DFT results

## cubic LaH2
DFT-LDA results
enthalpy of formation: -0.8 eV atom⁻¹
observed: formation enthalpy = -201.3 kJ/mol (cubic, 298 K)

## trigonal InAl2N3 (space group P3m1, No. 156)
PET-OMAD-S+D3(BJ) (machine-learned potential) results
enthalpy of formation: -1.0 eV atom⁻¹

## WSiC2 (space group P-4m2)
DFT (PBE) results
enthalpy of formation: 0.4 eV atom⁻¹

## trigonal WAlC2 (space group P3m1, No. 156)
DFT (PBEsol) results
enthalpy of formation: 0.4 eV atom⁻¹

## tetragonal HfNbC2 (space group P4/mmm, No. 123)
DFT (PBE) results
enthalpy of formation: -0.8 eV atom⁻¹

## hexagonal HfC2 (space group P6/mmm, No. 191)
MACE-MPA-0 (machine-learned potential) results
enthalpy of formation: 0.7 eV atom⁻¹

## LuVS4 (space group I41/amd)
r2SCAN meta-GGA results
enthalpy of formation: -1.4 eV atom⁻¹

## parascandolaite (KMgF3)
r²SCAN+D3(BJ) results
enthalpy of formation: -3.6 eV atom⁻¹

## hexagonal WNbC2 (space group P-6m2, No. 187)
r2SCAN meta-GGA results
enthalpy of formation: -0.2 eV atom⁻¹

## tetragonal Cu2AlInTe4 (space group I-4, No. 82)
DFT-LDA results
enthalpy of formation: -0.3 eV atom⁻¹

## wurtzite AlAs (space group P63mc, No. 186)
r2SCAN meta-GGA results
enthalpy of formation: -0.6 eV atom⁻¹
observed: AlAs (F-43m): formation enthalpy = -27.8 kcal/mol, or -0.603 eV/atom (298 K)

## rhombohedral Ti3Ta3Al2 (space group R32, No. 155)
PET-OMat-S (machine-learned potential) results
enthalpy of formation: -0.2 eV atom⁻¹